formula  system  method  remark  result
amorphous indium gallium zinc oxide with an atomic ratio of In:Ga:Zn = 1:2:1  O atom (bonded to 2 Ga and 1 Zn; 3.13 Å from the defect) at an O vacancy holding two H (charge +2; as one H on metal and a hydroxyl; the missing O was bonded to 2 In, 1 Ga and 1 Zn; nearest metals Zn at 2.0 Å, In at 2.2 Å, In at 2.3 Å, Ga at 2.5 Å and In at 3.4 Å)  r²SCAN  such values missed their lab check; a learned potential made the glass  nuclear quadrupole coupling constant C_Q of ¹⁷O 4.70 MHz; quadrupolar asymmetry 0.67
amorphous InGaO_x (In/Ga = 1/5)  O atom (bonded to 3 Ga at 1.82 to 1.94 Å), quenched sample no. 6, free of defects  r²SCAN  such values missed their lab check; a learned potential made the glass  nuclear quadrupole coupling constant C_Q of ¹⁷O 5.96 MHz; quadrupolar asymmetry 0.53
amorphous In-Ga-Zn oxide (In:Ga:Zn = 4:1:1)  O atom (bonded to 2 In, 1 Ga and 1 Zn at 1.83 to 2.62 Å), defect-free, quenched sample 7  HSE06 on r²SCAN geometries  such values missed their lab check; a learned potential made the glass; the sign means little, as η is near 1  nuclear quadrupole coupling constant C_Q of ¹⁷O -4.00 MHz
amorphous indium gallium zinc oxide with an atomic ratio of In:Ga:Zn = 3:2:1  O atom (bonded to 2 In and 1 Ga at 1.80 to 2.16 Å), quenched sample no. 6, free of defects  HSE06 on r²SCAN geometries  such values missed their lab check; a learned potential made the glass  nuclear quadrupole coupling constant C_Q of ¹⁷O 5.40 MHz